Simulation summary

compound  system  method  remark  reaction energy from the separated reactants to the adsorbed products [eV]  ΔE, separated reactants → separated products [eV]  E_des of the gaseous product [eV]
(001)-oriented monoclinic HfO2 with an aminated surface of 3.8 NH2 bridges and 3.8 OH bridges per nm²  reaction O-H* + HfCl4 → O-HfCl3* + HCl, slab cell with a surface area of 1.06 nm²  rev-vdW-DF2//r²SCAN+rVV10  not checked against measurements; the slab has a lower form  -1.83  -1.33  0.50